DFT results

Compound  Symmetry  System  Functional  Result
W12Te2Se11S11  P31m  -  r2SCAN+D4  B0 50 GPa
Zr2GeSiTe2  P-4m2  -  r2SCAN meta-GGA  average volume per atom 24 A^3/atom
ZrCuH  P4/nmm  (111) face  r2SCAN meta-GGA  workfunction 3.4 eV
YNi4Zn  P6222  -  r2SCAN meta-GGA  calculated density 7.86 g/cm3; energy above the convex hull of competing phases -6 meV atom⁻¹; crystal binding energy relative to isolated atoms 4.39 eV/atom; density of states at the Fermi level 0.64 per eV per atom